* CsSi2(NH)(NH2)N2 in P21: r²SCAN+rVV10 ΔEf -0.83 eV per atom
* BiPO4 in I41/a: r²SCAN EST(h⁺) 0.37 eV, single-particle level of the hole polaron measured from the VBM 1.55 eV